Computed values

| Crystal | Symmetry | Method | Computed band gap [eV] |
|---|---|---|---|
| Li3YBr6 | C2 | HSE06 | 5.33 |
| Mg2AlNbO6 | R3, #146 | r2SCAN | 4.31 |